r²SCAN ΔSCF on r²SCAN+rVV10 geometries run on HfO₂(001) (monoclinic, clean surface), surface Hf atom (bonded to 5 O, and to Cl of the adsorbate; 0.7 Å below the adsorbate-free surface's top heavy atom) beside reacted TaCl5 (split into Cl4Ta (on Hf and O) and Cl (on Hf)), 0.95 nm⁻² coverage (remark: its lab check passed, but had no case like this; the surface is metastable, as it has a lower form; other products may be lower; less sure for a transition metal in a compound) finished: Hf 4f7/2 binding energy shift relative to the substrate peak = 0.20 eV, Hf 4f7/2 CLS in the initial-state approximation, relative to the substrate peak = 0.14 eV, final-state relaxation term in BE(Hf 4f7/2) − BE(substrate Hf 4f7/2) = 0.06 eV